Computed values

Compound	Symmetry	Theory	Lattice constant a [Å]	Lattice constant c [Å]
Ti-Cu-Al compound TiCuAl$_4$	I4/mmm	r²SCAN	6.362	5.474